Within vdW-DF2, half-Heusler NiTiSb is found to have an electronic DOS in a window of about ±0.4 eV centered on the Fermi energy of 1.515 states/eV per atom.
Within LDA, P substituting for As (next to 4 Al) in GaAl3N2As2 (P3m1) (1 in 8) is found to have an electronic DOS in a window of about ±0.4 eV centered on the Fermi energy of 0.111 states/eV per atom.
A neutral Ge vacancy (4-fold site) in NiPt4Sr2Ge3 (P-4m2, no. 115) (supercell size: 30 atoms) was studied in HSE06, where its electronic DOS in a window of about ±0.4 eV centered on the Fermi energy equals 0.455 states/eV per atom.
Within PBEsol, AuFe4Ta (F-43m, no. 216) is found to have an electronic DOS in a window of about ±0.4 eV centered on the Fermi energy of 0.797 states/eV per atom, a degree of spin polarisation around EF of -17.04 % and a maximum local spin moment of 1.667 μ_B.
Within r²SCAN+SOC, La incorporated on the Ba sublattice (site 2 of 2) in Ba6NO3F2 (C2/m, no. 12) (1 of 18 replaced) is found to have an electronic DOS in a window of about ±0.4 eV centered on the Fermi energy of 0.231 states/eV per atom.
N incorporated on the S sublattice (site 2 of 3) in PtSnS3Te (P3m1, no. 156) (1 of 12 replaced) was studied in r²SCAN+rVV10, where its electronic DOS in a window of about ±0.4 eV centered on the Fermi energy equals 0.318 states/eV per atom.
A neutral In antisite on the Ga site in GaIn6 (C2/m, no. 12) (supercell size: 28 atoms) was studied in PBEsol, where its electronic DOS in a window of about ±0.4 eV centered on the Fermi energy equals 0.463 states/eV per atom.
A neutral Cu vacancy in CaCuBN (P4/nmm) (32-atom cell) was studied in HISS, where its electronic DOS in a window of about ±0.4 eV centered on the Fermi energy equals 0.228 states/eV per atom.